r2SCAN+U and HSE06 run on CrSbO4 (chromium antimonate) (Cmmm, orthorhombic) finished: frequency of the strongest IR mode = 503 cm-1, intensity of the strongest infrared line = 1801 km/mol, summed IR intensity ΣI_IR = 4887 km/mol, frequency of the highest polar LO mode = 816 cm-1
r2SCAN+rVV10 and r2SCAN run on 2H-tin disulfide (P-3m1, trigonal) finished: frequency of the strongest IR mode = 208 cm-1, intensity of the strongest infrared line = 1121 km/mol, summed IR intensity ΣI_IR = 1196 km/mol, frequency of the highest polar LO mode = 359 cm-1
r2SCAN+rVV10 and r2SCAN run on Au2BaGeSe2S2 (C2, monoclinic) finished: frequency of the strongest IR mode = 361 cm-1, intensity of the strongest infrared line = 331 km/mol, summed IR intensity ΣI_IR = 1238 km/mol, frequency of the highest polar LO mode = 378 cm-1
r2SCAN+rVV10 and r2SCAN run on IOF3 (iodosyl trifluoride) (P2_12_12_1, orthorhombic) finished: frequency of the strongest IR mode = 481 cm-1, intensity of the strongest infrared line = 555 km/mol, summed IR intensity ΣI_IR = 2356 km/mol, frequency of the highest polar LO mode = 848 cm-1
r2SCAN+U and HSE06 run on NiTeO4 (P2_1/c, monoclinic) finished: frequency of the strongest IR mode = 645 cm-1, intensity of the strongest infrared line = 629 km/mol, summed IR intensity ΣI_IR = 4020 km/mol, frequency of the highest polar LO mode = 786 cm-1
r2SCAN+U and HSE06 run on SnCrO4 (P2_1/c, monoclinic) finished: frequency of the strongest IR mode = 466 cm-1, intensity of the strongest infrared line = 1155 km/mol, summed IR intensity ΣI_IR = 8687 km/mol, frequency of the highest polar LO mode = 807 cm-1
r2SCAN+U and HSE06 run on NiCu2O4 (I4_1/a, tetragonal) finished: frequency of the strongest IR mode = 671 cm-1, intensity of the strongest infrared line = 714 km/mol, summed IR intensity ΣI_IR = 2244 km/mol, frequency of the highest polar LO mode = 708 cm-1
r2SCAN+U and HSE06 run on Mo3Ba2O10 (C2/m, monoclinic) finished: frequency of the strongest IR mode = 600 cm-1, intensity of the strongest infrared line = 2920 km/mol, summed IR intensity ΣI_IR = 20942 km/mol, frequency of the highest polar LO mode = 868 cm-1